Computed values

## Cs4HF2Br (space group Pmmm, orthorhombic)
HSE06 results
average distance from F to its 6 nearest neighbors: 3.278 Å

## Na5HClF3 (space group Cm)
r²SCAN results
average distance from F to its 6 nearest neighbors: 2.376 Å
average distance from Cl to its 6 nearest neighbors: 2.661 Å

## Na5HCl3F (space group Cm, monoclinic)
r²SCAN results
average distance from F to its 6 nearest neighbors: 2.463 Å
average distance from Cl to its 6 nearest neighbors: 2.743 Å

## Fr6H2BrF3 (space group Cm, monoclinic)
HSE06 results
average distance from F to its 6 nearest neighbors: 3.222 Å
average distance from Br to its 6 nearest neighbors: 3.579 Å